Calculated properties

the reaction H2* + I* → HI* + H* on Al/Cu-terminated η2-CuAl(001) (axes b < c < a) by RPBE//rev-vdW-DF2 (remark: not checked against measurements) → reaction energy (each species adsorbed separately) 1.43 eV